DFT results

[r2SCAN] Ir2PdZn9 intermetallic (P4/mmm, #123): interband ε2 at 0.5 eV = 145, interband ε2 at 0.75 eV = 70, interband ε2 at 1 eV = 39, interband ε2 at 1.25 eV = 21, interband ε2 at 1.5 eV = 12, interband ε2 at 2 eV = 7.3
[r2SCAN] Y2CoRh (P4/mmm): interband ε2 at 0.5 eV = 46, interband ε2 at 0.75 eV = 33, interband ε2 at 1 eV = 30, interband ε2 at 1.25 eV = 27, interband ε2 at 1.5 eV = 21, interband ε2 at 2 eV = 15
[r2SCAN] ThPtH (P21/m): interband ε2 at 3 eV = 16, interband ε2 at 5 eV = 10
[r2SCAN] Sc2In intermetallic (P-62m, #189): interband ε2 at 0.5 eV = 33, interband ε2 at 0.75 eV = 18, interband ε2 at 1 eV = 22, interband ε2 at 1.25 eV = 24, interband ε2 at 1.5 eV = 26, interband ε2 at 2 eV = 14
[r2SCAN] LiTa2H6 (lithium tantalum hydride) (C2/m, #12): interband ε2 at 3 eV = 6.2, interband ε2 at 5 eV = 5.1
[r2SCAN] Sr2LaPd4Ge4 (Immm): interband ε2 at 3 eV = 7.6, interband ε2 at 5 eV = 6.9
[r2SCAN] ScGe2 (I41/amd): interband ε2 at 3 eV = 16, interband ε2 at 5 eV = 9.9
[r2SCAN] Y2Mg6Zr intermetallic (P6/mmm, #191): interband ε2 at 3 eV = 7.0, interband ε2 at 5 eV = 6.7
[r2SCAN] NbVNi (Amm2): interband ε2 at 3 eV = 21, interband ε2 at 5 eV = 11
[r2SCAN] SrPtZnGa intermetallic (R3m, #160): interband ε2 at 3 eV = 3.2, interband ε2 at 5 eV = 4.7
[r²SCAN+U] BiCoPtO6 (bismuth cobalt platinum oxide) (P-31c, #163): interband ε2 at 0.5 eV = 23, interband ε2 at 0.75 eV = 23, interband ε2 at 1 eV = 18, interband ε2 at 1.25 eV = 11, interband ε2 at 1.5 eV = 7.7, interband ε2 at 2 eV = 2.7
[r2SCAN] Ti5NbIn4 (P4/mmm): interband ε2 at 0.5 eV = 39, interband ε2 at 0.75 eV = 39, interband ε2 at 1 eV = 34, interband ε2 at 1.25 eV = 30, interband ε2 at 1.5 eV = 30, interband ε2 at 2 eV = 21